First-principles data

When gaseous CoCl2(NCMe)⁺ (quintet, cation of: (acetonitrile)dichlorocobalt) is calculated with B2GP-PLYP-D3(BJ)//ωB97X-D3(BJ) (remark: the triplet is spin-contaminated, so the true gap may differ much), the ΔE_elec(triplet − quintet) is 0.48 eV.
We ran PBE0-D3(BJ)//ωB97X-D3(BJ) on gaseous Fe(acac)⁻ (quintet, anion of: (acetylacetonato)iron) (remark: the triplet is spin-contaminated, so the true gap may differ much) and found that its ΔE_elec(triplet − quintet) is 0.08 eV.